Simulation summary

When ZrMoSi (P-62m) (at the lattice parameters of ZrRuSi) is calculated with PBEsol, the density of states N(E) averaged over approximately E_F ± 0.2 eV is 0.974 states/eV per atom.
When LaPd2As2 (I4/mmm) (biaxially strained by -1% in the (001) plane) is calculated with PBE, the density of states N(E) averaged over approximately E_F ± 0.2 eV is 0.306 states/eV per atom, the energy difference ΔE with respect to the unstrained lattice is 1.324 meV/atom and the average in-plane normal stress (+ tensile, − compressive) is -1.022 GPa.
We ran PBE on PdNiSi2 (Pmc21) (uniaxially strained by -2.4% along [100]) and found that its density of states N(E) averaged over approximately E_F ± 0.2 eV is 0.287 states/eV per atom.
When a nanosheet of AuGaSSe is calculated with rSCAN, the density of states N(E) averaged over approximately E_F ± 0.2 eV is 0.572 states/eV per atom.
When TaNbO4 (Cmmm) (pressurized to 3 GPa) is calculated with PBEsol, the density of states N(E) averaged over approximately E_F ± 0.2 eV is 0.456 states/eV per atom.
When GePbCSn (Pmm2) (pressurized to 4.5 GPa) is calculated with PBEsol, the density of states N(E) averaged over approximately E_F ± 0.2 eV is 0.246 states/eV per atom.
When Sn4SiC3 (Pmm2) (pressurized to 0.5 GPa) is calculated with r2SCAN+rVV10, the density of states N(E) averaged over approximately E_F ± 0.2 eV is 0.339 states/eV per atom.
We ran PBE on Sn2Ge3Si3 (Cm) (uniaxially strained by +0.5% along [100]) and found that its density of states N(E) averaged over approximately E_F ± 0.2 eV is 0.039 states/eV per atom, its energy difference ΔE with respect to the unstrained lattice is 0.204 meV/atom and its uniaxial stress (tension positive) is 0.584 GPa.
We ran PW91 on B2 TiOs (Pm-3m) and found that its density of states N(E) averaged over approximately E_F ± 0.2 eV is 0.193 states/eV per atom and its average electron speed at the Fermi level is 7.517 10⁵ m/s.
When Ta4GeC3 (P-43m) is calculated with PBE+SOC, the density of states N(E) averaged over approximately E_F ± 0.2 eV is 0.382 states/eV per atom.
When Cr2HfCN2 (I4/mmm) is calculated with PBE (remark: not the ground state), the density of states N(E) averaged over approximately E_F ± 0.2 eV is 0.575 states/eV per atom, the spin polarisation in the vicinity of the Fermi level is 63.79 % and the highest spin magnetic moment among all atomic sites is 2.555 μB.
We ran PBE on ReMoSe4 (P-6m2) and found that its density of states N(E) averaged over approximately E_F ± 0.2 eV is 0.593 states/eV per atom, its spin polarisation in the vicinity of the Fermi level is 9.74 % and its highest spin magnetic moment among all atomic sites is 0.248 μB.
We ran SCAN on Ba3Hf3Al2 (P-4m2) (pressurized to 6 GPa) and found that its density of states N(E) averaged over approximately E_F ± 0.2 eV is 1.091 states/eV per atom.
We ran PBE on ZrTiH2 (Pmmm) (biaxially strained by +2% in the (010) plane) and found that its density of states N(E) averaged over approximately E_F ± 0.2 eV is 0.601 states/eV per atom, its average electron speed at the Fermi level is 2.682 10⁵ m/s, its energy difference ΔE with respect to the unstrained lattice is 6.190 meV/atom and its average in-plane normal stress (+ tensile, − compressive) is 4.267 GPa.
We ran LDA on IrPdGeSi (Pmn21) and found that its density of states N(E) averaged over approximately E_F ± 0.2 eV is 0.191 states/eV per atom.
We ran r²SCAN on NbW2Mo (Pmmm) (+1.12% shear strain between [100] and [001]) and found that its density of states N(E) averaged over approximately E_F ± 0.2 eV is 0.391 states/eV per atom, its average electron speed at the Fermi level is 7.898 10⁵ m/s, its energy difference ΔE with respect to the unstrained lattice is 0.599 meV/atom and its τ_shear is 1.064 GPa.
When WPtSe4 (P2/m) is calculated with optB88-vdW, the density of states N(E) averaged over approximately E_F ± 0.2 eV is 0.540 states/eV per atom.
When D022 VAl3 is calculated with LDA+SOC (remark: doubtful), the density of states N(E) averaged over approximately E_F ± 0.2 eV is 0.219 states/eV per atom.
We ran PBE on TlGaAs2 (P4/mmm) (remark: doubtful: the k-mesh, or the interpolation on it, may be too coarse) and found that its density of states N(E) averaged over approximately E_F ± 0.2 eV is 0.512 states/eV per atom and its average electron speed at the Fermi level is 7.064 10⁵ m/s.
When TaP (P-6m2) (at the lattice parameters of MoP) is calculated with PBE, the density of states N(E) averaged over approximately E_F ± 0.2 eV is 0.153 states/eV per atom and the average electron speed at the Fermi level is 4.526 10⁵ m/s.
We ran LDA on MnAsTe3 (C2/m) and found that its density of states N(E) averaged over approximately E_F ± 0.2 eV is 0.507 states/eV per atom and its highest spin magnetic moment among all atomic sites is 3.096 μB.
We ran PBE on Ti6SnSb (P-6m2) (pressurized to 7.5 GPa) and found that its density of states N(E) averaged over approximately E_F ± 0.2 eV is 1.167 states/eV per atom.
When CuS (Fm-3m) is calculated with PBEsol, the density of states N(E) averaged over approximately E_F ± 0.2 eV is 0.499 states/eV per atom, the average electron speed at the Fermi level is 7.894 10⁵ m/s and the E − E(P42/mmc) is 1.15 meV/atom.
When BiSbS3 (Immm) is calculated with r²SCAN (remark: doubtful), the density of states N(E) averaged over approximately E_F ± 0.2 eV is 0.324 states/eV per atom.